Calculated properties

formula, system, functional, remark, standard Gibbs energy change at 25 °C [kJ/mol]
"the aqueous conversion of [Mn(C2H5O7P2)(OH)(H2O)3]⁻ (octahedral, quintet, ligand bound by 2 phosphoryl O, protonated at alcohol O and phosphoryl O) to [Mn(C2H6O7P2)(OH)2(H2O)2]⁻ (octahedral, quintet, ligand bound by 2 phosphoryl O, protonated at alcohol O and phosphoryl O ×2)", "balanced by liquid water; ligand, in any protonation state: 1-hydroxyethane-1,1-diphosphonate", r2SCAN-D4/SMD//B3LYP-D4 with no outer waters, not checked against measurements, 1.7
"aqueous conversion of [Ce(H2PO4)3(H2O)6] (tricapped trigonal prismatic, doublet, ligand bound by 3 phosphoryl O, protonated at phosphoryl O ×6) to [Ce(H2PO4)3(H2O)5] (square antiprismatic, doublet, ligand bound by 3 phosphoryl O, protonated at phosphoryl O ×6)", "balanced by liquid water; ligand, in any protonation state: phosphate", LC-ωPBE-D3(BJ)/SMD//B3LYP-D4 with no outer waters, not checked against measurements, 7.3
"aqueous conversion of [RuO2(C6H6O7)(H2O)] (trigonal bipyramidal, triplet, ligand bound by 1 alcohol O and 1 carboxyl O, protonated at carboxyl O ×2) to [RuO2(C6H6O7)(H2O)2] (octahedral, triplet, ligand bound by 1 alcohol O and 1 carboxyl O, protonated at carboxyl O ×2)", "balanced by liquid water; ligand, in any protonation state: citrate", ωB97M-V/SMD//B3LYP-D4 with no outer waters, not checked against measurements, 26.6
"the aqueous conversion of [Y(H3SiO4)2(H2O)6]⁺ (dodecahedral, singlet, ligand bound by 2 O, protonated at O ×6) to [Y(H3SiO4)2(H2O)5]⁺ (pentagonal bipyramidal, singlet, ligand bound by 2 O, protonated at O ×6)", "balanced by liquid water; ligand, in any protonation state: silicate", PBE0-D3(BJ)/SMD//B3LYP-D4 with no outer waters, not checked against measurements, -4.0
"aqueous conversion of [Cu(C9H6NO)(H2O)] (distorted T-shaped, singlet, ligand bound by 1 phenolic O and 1 ring N) to [Cu(C9H7NO)(OH)] (T-shaped, singlet, ligand bound by 1 phenolic OH and 1 ring N, protonated at coordinated phenolic O)", "balanced by liquid water; ligand, in any protonation state: 8-hydroxyquinolinate", LC-ωPBE-D3(BJ)/SMD//B3LYP-D4 with no outer waters, not checked against measurements, 10.2
"the aqueous conversion of [Ce(C2H4NO2)(H2O)6]²⁺ (dodecahedral, doublet, ligand bound by 1 O on N and 1 carbonyl O, protonated at amide N) to [Ce(C2H4NO2)(H2O)7]²⁺ (capped square antiprismatic, doublet, ligand bound by 1 O on N and 1 carbonyl O, protonated at amide N)", "balanced by liquid water; ligand, in any protonation state: acetohydroxamate", LC-ωPBE-D3(BJ)/SMD//B3LYP-D4 with no outer waters, not checked against measurements, 2.6
"aqueous conversion of [Co(C7H6N2)(OH)(H2O)3]⁺ (trigonal bipyramidal, quartet, ligand bound by 1 ring N, protonated at ring N) to [Co(C7H5N2)(H2O)5]⁺ (octahedral, quartet, ligand bound by 1 ring N)", "balanced by liquid water; ligand, in any protonation state: benzimidazole", r2SCAN-D4/SMD//B3LYP-D4 with no outer waters, not checked against measurements, 9.4
"aqueous conversion of [Ti(C6H4O2)2(OH)2]²⁻ (distorted octahedral, singlet, ligand bound by 4 phenolic O) to [TiO(C6H4O2)2]²⁻ (square pyramidal, singlet, ligand bound by 4 phenolic O)", "balanced by liquid water; ligand, in any protonation state: catecholate", r2SCAN-D4/SMD//B3LYP-D4 with no outer waters, not checked against measurements, 24.5
"aqueous conversion of [MoO(NO3)(OH)2(H2O)2] (octahedral, doublet, ligand bound by 1 O) to [MoO(NO3)(OH)2(H2O)] (octahedral, doublet, ligand bound by 2 O)", "balanced by liquid water; ligand, in any protonation state: nitrate", ωB97M-V/SMD//B3LYP-D4 with 12 explicit outer waters and a learned potential's vibrations, not checked against measurements; unsure by about 10 kJ/mol, 18.0
"aqueous conversion of [Mn(C6H5O7)(OH)(H2O)4]²⁻ (distorted octahedral, sextet, ligand bound by 1 carboxyl O, protonated at alcohol O) to [Mn(C6H5O7)(OH)]²⁻ (tetrahedral, sextet, ligand bound by 1 alcohol OH and 2 carboxyl O, protonated at coordinated alcohol O)", "balanced by liquid water; ligand, in any protonation state: citrate", ωB97M-V/SMD//B3LYP-D4 with no outer waters, not checked against measurements, -30.9
"aqueous conversion of [Fe(C2H4NO2)3] (octahedral, sextet, ligand bound by 3 amine N and 3 carboxyl O) to [Fe(C2H4NO2)3] (octahedral, doublet, ligand bound by 3 amine N and 3 carboxyl O)", "ligand, in any protonation state: glycinate", ωB97M-V/SMD//B3LYP-D4 with 12 explicit outer waters and a learned potential's vibrations, not checked against measurements; unsure by about 10 kJ/mol, 5.0
"aqueous conversion of [Bi(C3H4N2)2(H2O)6]³⁺ (dodecahedral, singlet, ligand bound by 2 ring N, protonated at ring N ×2) to [Bi(C3H4N2)2(H2O)4]³⁺ (pentagonal pyramidal, singlet, ligand bound by 2 ring N, protonated at ring N ×2)", "balanced by liquid water; ligand, in any protonation state: imidazole", PBE0-D3(BJ)/SMD//B3LYP-D4 with no outer waters, not checked against measurements, -2.6
"the aqueous conversion of [Bi(C2H8N2)(OH)(H2O)4]²⁺ (distorted pentagonal bipyramidal, singlet, ligand bound by 2 amine N) to [Bi(C2H8N2)(OH)(H2O)2]²⁺ (square pyramidal, singlet, ligand bound by 2 amine N)", "balanced by liquid water; ligand, in any protonation state: ethylenediamine", PBE0-D3(BJ)/SMD//B3LYP-D4 with no outer waters, not checked against measurements, -16.6
"the aqueous conversion of [LaBr(H2O)7]²⁺ (square antiprismatic, singlet) to [LaBr(H2O)9]²⁺ (bicapped square antiprismatic, singlet)", balanced by liquid water, r2SCAN-D4/SMD//B3LYP-D4 with no outer waters, not checked against measurements, 12.0
"the aqueous conversion of [Sc(H3SiO4)(OH)(H2O)4]⁺ (octahedral, singlet, ligand bound by 1 O, protonated at O ×3) to [Sc(H3SiO4)(OH)(H2O)6]⁺ (dodecahedral, singlet, ligand bound by 1 O, protonated at O ×3)", "balanced by liquid water; ligand, in any protonation state: silicate", LC-ωPBE-D3(BJ)/SMD//B3LYP-D4 with no outer waters, not checked against measurements; a structure keeps a stray imaginary mode, 54.0
"aqueous conversion of [Cr(C6H4O2)2(H2O)2]⁻ (octahedral, quartet, ligand bound by 4 phenolic O) to [Cr(C6H4O2)(C6H5O2)(OH)(H2O)2]⁻ (octahedral, quartet, ligand bound by 3 phenolic O, protonated at phenolic O)", "balanced by liquid water; ligand, in any protonation state: catecholate", ωB97M-V/SMD//B3LYP-D4 with no outer waters, not checked against measurements, 31.2